monoclinic HfO2 (P21/c), interstitial As, charge +3, no free-carrier scattering, averaged over directions
functional: PBEsol (partly with r²SCAN force constants) + T-matrix and Boltzmann transport
remark: the same calculation in r2SCAN missed its lab check on dopants that give free carriers; the defect's scattering is probably a little low; the host's anharmonic force constants fit less well than usual
critical defect density n_c for a 10% loss of lattice thermal conductivity (LTC) at 300 K: 2.4e+19 per cm³
critical defect density n_c for a 50% loss of lattice thermal conductivity (LTC) at 300 K: 3.8e+20 per cm³

ZnInGaO4 (R3m, no. 160), Nb_Zn center, ordered host, defect charge +3, carrier scattering of phonons omitted, direction-averaged
functional: PBEsol (partly with r²SCAN force constants) + T-matrix and Boltzmann transport
remark: the same calculation in r2SCAN missed its lab check on dopants that give free carriers; the defect's scattering is probably a little low; the real, disordered material conducts heat much less well
critical defect density n_c for a 50% loss of lattice thermal conductivity (LTC) at 300 K: 5.4e+20 per cm³

zinc-blende Ge0.5Si0.5 (F-43m, no. 216), S_Ge center, ordered model, charge q = 0
functional: PBEsol (partly with r²SCAN force constants) + T-matrix and Boltzmann transport
remark: the same calculation in r2SCAN missed its lab check; rough, as its electronic state depends on the k-points; the real, disordered material conducts heat much less well; the force constants are rough
critical defect density n_c for a 10% loss of lattice thermal conductivity (LTC) at 300 K: 5.3e+17 per cm³
critical defect density n_c for a 50% loss of lattice thermal conductivity (LTC) at 300 K: 1.6e+19 per cm³

diamond-cubic Ge, Pt_i center, neutral charge state
functional: HSE06 (partly with r²SCAN force constants) + T-matrix and Boltzmann transport
remark: the same calculation in r2SCAN missed its lab check; from a small supercell, whose images affect the defect strongly; rough, as an atom is too loosely held to be harmonic
critical defect density n_c for a 10% loss of lattice thermal conductivity (LTC) at 300 K: 2.7e+18 per cm³
critical defect density n_c for a 50% loss of lattice thermal conductivity (LTC) at 300 K: 7.1e+19 per cm³

rutile GeO2 (P42/mnm, no. 136), C_O center, q = -1, S = 1/2, no electron-phonon scattering, orientational average
functional: r²SCAN + T-matrix and Boltzmann transport
remark: this method missed its lab check on dopants that give free carriers; the defect's scattering is probably a little low; leaves out scattering by the defect's spin or reorientation
critical defect density n_c for a 10% loss of lattice thermal conductivity (LTC) at 300 K: 1.2e+20 per cm³

rock-salt MgO, Zn_i center, neutral charge state
functional: PBEsol (partly with r²SCAN force constants) + T-matrix and Boltzmann transport
remark: the same calculation in r2SCAN missed its lab check
critical defect density n_c for a 10% loss of lattice thermal conductivity (LTC) at 300 K: 9.7e+18 per cm³
critical defect density n_c for a 50% loss of lattice thermal conductivity (LTC) at 300 K: 1.3e+20 per cm³

zinc-blende GaAs (F-43m), interstitial P, charge -1, no free-carrier scattering
functional: HSE06 (partly with r²SCAN force constants) + T-matrix and Boltzmann transport
remark: the same calculation in r2SCAN missed its lab check on dopants that give free carriers; the defect's scattering is probably a little low; from a small supercell, whose images affect the defect strongly
critical defect density n_c for a 10% loss of lattice thermal conductivity (LTC) at 300 K: 4.3e+18 per cm³
critical defect density n_c for a 50% loss of lattice thermal conductivity (LTC) at 300 K: 7e+19 per cm³